## Cs<sub>3</sub>Ag<sub>2</sub>I (C2/c)
HSE results
remark: doubtful
CBM effective mass: 0.70 m_e

## Sn<sub>2</sub>Si<sub>5</sub>CGe<sub>6</sub> (P1), neutral vacant Si site (site 2 of 3), 42 atoms/cell
r²SCAN results
average outward displacement of the defect's nearest neighbors: -0.340 Å
largest displacement of a host atom: 0.404 Å

## AgIn, (100) slab, ca. 13 Å thick, in the ordered crystal's own setting
r²SCAN results
density of states N(E) averaged over approximately E<sub>F</sub> ± 0.2 eV: 0.368 states/eV per atom

## CaPdNi<sub>2</sub> (R-3m), neutral vacant Ni site, 36 atoms/cell
r²SCAN results
average outward displacement of the defect's nearest neighbors: 0.046 Å
largest displacement of a host atom: 0.178 Å

## ScTi<sub>4</sub>Ir<sub>5</sub> (P4/mmm), (110) surface plane, 6.2-Å-thick slab
SevenNet-l3i5 (machine-learned potential) results
surface energy per unit area: 1.6 J/m²

## ScV<sub>2</sub>B<sub>6</sub> (P6/mmm), Zr at the vanadium position, substitution level 1/12
r²SCAN+rVV10 results
density of states N(E) averaged over approximately E<sub>F</sub> ± 0.4 eV: 0.294 states/eV per atom

## InSn<sub>3</sub>Te<sub>4</sub> (P4/mmm), neutral vacant Te site (next to 6 Sn), 32 atoms/cell
r²SCAN results
remark: doubtful
density of states N(E) averaged over approximately E<sub>F</sub> ± 0.4 eV: 0.278 states/eV per atom

## NaLiTi<sub>2</sub>Ir<sub>2</sub>Sn<sub>2</sub> (P-4m2)
WC results
strong-absorption onset (α = 10 μm⁻¹): 1.519 eV
R(589 nm): 61.00 %
real part of the complex refractive index at 589 nm: 4.711
k (589 nm): 3.963
real part of the complex refractive index at 193 nm: 1.611
k (193 nm): 2.241

## AgSeF5 (Cc), Cl substituting for F (site 5 of 5), 5% Cl
HSE results
calculated largest eigenvalue gap in the neighborhood of the Fermi level: 4.412 eV
calculated energy of the lowest unoccupied state relative to the highest occupied state: 4.412 eV

## Sb<sub>2</sub>S<sub>3</sub> (antimony trisulfide) (P2<sub>1</sub>/m), 2D sheet, 2 ML
HSE06+D3(BJ) results
calculated E<sub>g</sub>: 1.6 eV
expt.: bulk Sb2S3 (Pnma): band gap 1.62 eV

## VW3Cr4 (P4/mmm)
GGA-PBEsol results
softest optical mode frequency at q = 0 (negative if unstable): 69.98 cm^-1

## Ti2NbSi2 (P4/mbm), neutral Si vacancy, 30-atom cell
GGA-PBEsol results
density of states N(E) averaged over approximately E<sub>F</sub> ± 0.4 eV: 0.643 states/eV per atom

## HfCoSi (Pnma), (001) surface plane, 10.5-Å-thick slab
r²SCAN+rVV10+SOC results
vacuum work function: 3.7 eV

## Na3H2I, (100) film, about 9 Å thick (on the ordered crystal's own axes)
HISS results
IP: 5.7 eV

## PtCu<sub>6</sub>Zn (P4/mmm), Hg at the Zn position, substitution level 1/4
HISS results
density of states N(E) averaged over approximately E<sub>F</sub> ± 0.4 eV: 0.212 states/eV per atom

## Nb<sub>5</sub>Mo<sub>4</sub>Al (P4/mmm), (110) surface plane, 9.1-Å-thick slab
PET-OMat-S (machine-learned potential) results
surface energy per unit area: 2.3 J/m²